Y2PdSi2 in C2/m, (001) slab, top layer Si, then Y / r2SCAN / work function: 3.12 eV
Sr11Mg2Si10 in C2/m, (010) slab, top layer Sr11Mg2Si10, then Sr11Mg2Si10 / r2SCAN / work function: 3.17 eV